Calculated properties

La2YCu3O6 in C2/m, -1.5% biaxial strain in the (001) plane by r²SCAN (remark: doubtful) → hole mass (harmonic mean over directions) 2.052 m_e
Ge3AsO4F3 in R3, at 4 GPa by GGA-PBEsol → hole mass (harmonic mean over directions) 2.130 m_e
marcasite ferrous disulfide in Pnnm by r²SCAN → hole mass (harmonic mean over directions) 0.782 m_e
InAl2As3 in Cm, Cm order by HLE16 → hole mass (harmonic mean over directions) 0.228 m_e, median energy of the optical transitions 4.583 eV
PbAg2C2O6 in P-3 by r2SCAN+rVV10 (remark: doubtful) → hole mass (harmonic mean over directions) 3.409 m_e
C4H6O2 in Fdd2, at 8 GPa by r2SCAN+D3(BJ) → hole mass (harmonic mean over directions) 1.592 m_e
aluminum orthoniobate (AlNbO4) in P2/c by TPSS (remark: doubtful) → hole mass (harmonic mean over directions) 2.005 m_e
Cu2MnSiS3Se in Cm by r²SCAN → hole mass (harmonic mean over directions) 0.525 m_e, shear modulus (Hill average) 28.76 GPa, Young's modulus (Hill average) 76.94 GPa, largest spin moment on one atom 4.345 μB, Poisson's ratio (Hill average) 0.338, longitudinal speed of sound in a polycrystal 5.297 km/s
ordered Sb2S0.5Se0.5Te2 in Cm by r2SCAN+rVV10 → hole mass (harmonic mean over directions) 0.281 m_e
TeSeO4 in Ima2 by GGA-PBEsol → hole mass (harmonic mean over directions) 1.291 m_e
TiPt3S8 in C2/m by rVV10 → hole mass (harmonic mean over directions) 0.848 m_e
Li2AgTaSe2S2 in Fmm2 by r2SCAN+SOC → hole mass (harmonic mean over directions) 1.112 m_e
CuS2O7 in P-1, at 3 GPa by GGA-PBEsol (remark: doubtful: the gap is so narrow that the bands may be inverted) → hole mass (harmonic mean over directions) 4.812 m_e
Zn3PbCd6S2Te8 in P1 by GGA-PBEsol (remark: doubtful) → hole mass (harmonic mean over directions) 1.367 m_e
PbMgSe2 in Pmmn by rev-vdW-DF2 → hole mass (harmonic mean over directions) 0.217 m_e, shear modulus (Hill average) 10.76 GPa, Young's modulus (Hill average) 28.07 GPa, Poisson's ratio (Hill average) 0.305
Na2H4InO4I in P4/nmm by GGA-PBEsol → hole mass (harmonic mean over directions) 1.171 m_e
Ba3Ti2O7 in Imm2, -3% biaxial strain in the (010) plane by SG4 (remark: doubtful) → hole mass (harmonic mean over directions) 0.749 m_e
zinc telluride (ZnTe) in P-3m1 by r2SCAN+D3(BJ) → hole mass (harmonic mean over directions) 0.321 m_e; vs experimental value: ZnTe (zincblende, F-43m): hole mass 0.65 m_e
ordered Al0.5Ga0.5Sb0.75As0.25 in P3m1 by SCAN (remark: doubtful: the gap is so narrow that the bands may be inverted) → hole mass (harmonic mean over directions) 0.113 m_e
CsRbAgBi in Amm2 by SCAN → hole mass (harmonic mean over directions) 2.149 m_e, energy relative to the P21/m structure 9.53 meV/atom
Tl4MnSnF12 in R-3m, +0.5% biaxial strain in the (0001) plane by GGA-PBEsol → hole mass (harmonic mean over directions) 2.473 m_e, largest spin moment on one atom 2.679 μB, energy relative to the unstrained cell -0.054 meV/atom, mean in-plane stress, positive in tension 0.135 GPa
Mg2CdI6 in C2/m by rMS-RPBEl (remark: doubtful) → hole mass (harmonic mean over directions) 0.799 m_e
PbTaNO2 in P4/mmm, on the lattice of BaTaNO2 by LDA (VWN) → hole mass (harmonic mean over directions) 0.356 m_e
Ag3CuAl4Te8 in P-4 by r²SCAN → hole mass (harmonic mean over directions) 0.338 m_e